{"formula": "cyclo[CCCH2CH2CH(O)CH]* → CCH2CH2CH(O)CHC* on Ru(0001)", "xc": "rev-vdW-DF2", "breaking C–C bond length in the transition state [angstrom]": 1.90, "ν_imag of the transition state (magnitude, slab frozen) [1/cm]": 352, "net atomic Bader charges summed over the adsorbate in the transition state [e]": -1.21, "ZPE correction to the forward barrier [eV]": -0.04}
{"formula": "the reaction cyclo[CH(O)CHCHCHCH]* → CHCHCHCH(CH)O* on Mo(111)", "xc": "rev-vdW-DF2", "breaking C–C bond length in the transition state [angstrom]": 2.15, "ν_imag of the transition state (magnitude, slab frozen) [1/cm]": 351, "net atomic Bader charges summed over the adsorbate in the transition state [e]": -1.91, "ZPE correction to the forward barrier [eV]": -0.10}